First-principles data

According to PBEsol, Mg substituting for Al (site 2 of 4) in Ga2Al4AsSb5 in P3m1 (1 in 16) has a substitutional energy of 0.3 eV. According to PBEsol, K at the Sr position (K_{Sr}) in SrRh₂B₂N in I4/mmm, No. 139 (1 in 5) has a substitutional energy of 2.6 eV. According to optB88-vdW, Ga at the Nb position (Ga_{Nb}) (3-fold site) in hexagonal perovskite Ba₅Nb₄O₁₅ (1 in 4) (remark: doubtful: it includes the strain energy of another functional's geometry) has a substitutional energy of 8.0 eV. At the PBEsol level, Sb at the S position (Sb_{S}) in MgHgZn₂S₄ in I4̄2m, No. 121 (1 in 16) (remark: doubtful) shows a substitutional energy of 2.7 eV. According to r2SCAN, Sb substituting for Mg (site 2 of 2) in Mg2ZnSn5O8 in Pmm2 (1 in 4) (remark: doubtful: it includes the strain energy of another functional's geometry) has a substitutional energy of 3.9 eV. According to HSE06, Sc at the In position (Sc_{In}) in chalcopyrite silver indium telluride (1 in 8) (remark: doubtful: it includes the strain energy of another functional's geometry) has a substitutional energy of -1.6 eV. At the PBEsol level, Cd at the vanadium position (Cd_{V}) in wolframite-type indium vanadate in P2/c, No. 13 (1 in 4) (remark: doubtful: the cell isn't fully relaxed) shows a substitutional energy of 10.0 eV. According to r2SCAN, Ag at the Pb position (Ag_{Pb}) (next to 1 S and 5 Se) in ordered PbSe₀.₅S₀.₅ in P4/nmm, No. 129 (1 in 16) (remark: doubtful) has a substitutional energy of 1.4 eV. At the LDA level, Sb substituting for Te (site 2 of 2) in Ag2Ga2SeTe3 in C2 (1 in 12) (remark: doubtful: it includes the strain energy of another functional's geometry) shows a substitutional energy of 1.0 eV. According to r²SCAN+D3(BJ), O substituting for F (site 5 of 6) in AuAs2F12 in P-1 (1 in 24) has a substitutional energy of 1.7 eV. According to r²SCAN-L, Ta at the Zr position (Ta_{Zr}) in ZrPdSi in Pnma, No. 62 (1 in 8) has a substitutional energy of 1.3 eV. At the PBEsol level, Mo at the vanadium position (Mo_{V}) in trivanadium tetrasulfide in P6₃/m, No. 176 (1 in 12) shows a substitutional energy of 0.8 eV. According to r2SCAN, Ge at the In position (Ge_{In}) in Y₆PtIn₂ in P6̄2m, No. 189 (1 in 6) has a substitutional energy of -0.6 eV. According to r2SCAN, Sb substituting for Si in FeSi2 in P4/mmm (1 in 36) has a substitutional energy of 2.5 eV. According to r2SCAN, Cd substituting for Bi in Sr2Bi2O5 in P21/c (1 in 8) has a substitutional energy of 2.1 eV. According to MACE-MPA-0 (machine-learned potential), Si at the Al position (Si_{Al}) (site 2 of 2) in BaAl₄O₇ in C2/c, No. 15 (1 in 8) has a substitutional energy of 1.4 eV. According to HSE06, Br substituting for Te (4-fold site) in Rh3Te8 in R-3 (1 in 24) (remark: doubtful: it includes the strain energy of another functional's geometry) has a substitutional energy of 0.8 eV. At the r2SCAN level, Ir at the Pt position (Ir_{Pt}) in Pt₂Al in Fm3̄m, No. 225 (1 in 16) shows a substitutional energy of 1.1 eV. At the r2SCAN level, Bi replacing Al in Ta$_3$AlC$_2$ MAX phase (site fraction 1/8) shows a substitutional energy of 2.7 eV. According to optB88-vdW, Ga substituting for Al (site 1 of 5) in InAl5P4Sb2 in P3m1 (1 in 15) (remark: doubtful: it includes the strain energy of another functional's geometry) has a substitutional energy of 0.7 eV. According to vdW-DF-cx, Bi at the Se position (Bi_{Se}) (next to 1 Se) in AsSe₂ in C2/m, No. 12 (1 in 24) (remark: doubtful: it includes the strain energy of another functional's geometry) has a substitutional energy of 0.5 eV. At the PET-OMat-S (machine-learned potential) level, Ta at the Hf position (Ta_{Hf}) (site 4 of 4) in Hf₇C₃ in R3̄m, No. 166 (1 in 28) shows a substitutional energy of 0.2 eV. According to r2SCAN, B at the Si position (B_{Si}) in Zn₂GeSiP₄ in I4̄, No. 82 (1 in 4) has a substitutional energy of 1.4 eV. At the r²SCAN+D3(BJ) level, Sb substituting for Sc in scheelite-type ScVO4 in I41/a (1 in 4) shows a substitutional energy of 7.1 eV.